First-principles data

r2SCAN on r2SCAN+rVV10 geometries run on O-site vacancy at the (010)-plane 180° domain wall in Pca2₁ orthorhombic HfO2, with the tetragonal pattern reversed and the polar layers in register, which is locally Pbca, at +1% biaxial strain across the polar axis, charge +2, defect at (0.25, 0.25, 0.25) of the non-polar parent's cell, 4-fold O site, one defect per 53 Å² of wall (remark: not checked against measurements; uncorrected for its images' field, which can attract the wall) finished: binding energy to the wall (positive if they attract) = 0.001 eV, size of its energy difference between the two domains = 0.001 eV
RPBE//rev-vdW-DF2 run on SiH3OC(CF3)(CHC(CF3)(O))* → SiH2OC(CF3)(CHC(CF3)(O))* + H* on Rh(111) (remark: it probably has a faster way to split; no saddle was found on the path; a reactant or product has no intact minimum; further bonds break past the saddle) finished: energy of the proposed path's top relative to the gas-phase reactant = 0.19 eV
r2SCAN meta-GGA run on HfSiO4 [I41/amd], vacancy of Si, in its lowest form at each charge (remark: not checked against measurements) finished: relaxation volume (charge -1, Fermi level at the valence band top) = 3.5 Å³, relaxation volume (charge -1, Fermi level at the conduction band bottom) = -0.5 Å³
r2SCAN meta-GGA run on Mo [Im-3m, no. 229], (110) surface, surface relaxed with 1×1 periodicity, 15.6 Å slab terminated at a 2.23 Å interplanar gap finished: work function = 4.57 eV [experiment: work function 4.83 eV (single crystal, (110) face, field emission Fowler-Nordheim slope)]